DFT results

MACE-MPA-0 (machine-learned potential) gives Co3CuAl4 (P4/mmm) a stiffness matrix element C44 of 118.0 GPa, a Poisson's ratio (Voigt–Reuss–Hill average) of 0.280, a longitudinal wave velocity of the polycrystalline aggregate of 6.918 km s⁻¹, an aggregate shear-wave velocity V_S of 3.823 km s⁻¹ and a Debye temperature from elastic wave velocities of 555.3 K.

GGA-PBEsol gives Cu-site Fe (FeCu) in CuNiMg2 (Fm-3m) (1 of 8 replaced) a density of states N(E) averaged over approximately E_F ± 0.4 eV of 0.534 states/eV per atom, a spin polarization around the Fermi energy of -18.75 %, a cell spin magnetic moment of 2.553 μB and a maximum spin magnetic moment on a single atom of 2.339 μB.

rMS-RPBEl predicts that N substituting for C (site 2 of 2) in Si8C7Ge (F-43m) (1 in 28) (remark: doubtful: it includes the strain energy of another functional's geometry) has an energy of substitution of -0.01 eV.

GGA-PBEsol gives a (100) slab of RbCaCl3 (rubidium calcium trichloride) (P4/mbm) (7.4 Å thick) an IP of 7.00 eV.